Calculated properties

formula & symmetry & theory & remark & formation energy per atom [eV/atom] \\
\hline
Al$_3$CoMg$_2$ & P6$_3$/mmc & HSE & doubtful: it includes the strain energy of another functional's geometry & -0.09 \\